LaOsIrP2 in P4/nmm, (112) surface
functional: PET-MAD
adsorption energy of whole N2 by a learned potential, which relaxed the structures: -0.65 eV

Si: the Si(001) surface with 1 C, 2 Ge and 1 H added, structure 34aa2a
functional: our DFT code (PBEsol)
energy from the start: -0.68 eV

2H-Ga3InN4 voltage-blocking layer 10 µm thick with 1e16 cm-3 doping
functional: VASP (PBE)
breakdown voltage: 325 V
log10 of the tunnelling current at breakdown: 2.70 A/cm²
electrons' drift velocity at breakdown: 1.20 10⁷ cm/s
holes' ionisation threshold: 2.06 eV

Fe13Ga7Ge3Mn5 in Pmm2
functional: r2SCAN meta-GGA
largest atomic moment: 3.21 μB
magnetisation: 1.56 T
size of the spin polarisation at Fermi level: 10 %
lead of parallel spins over the best other order: 27 meV per magnetic atom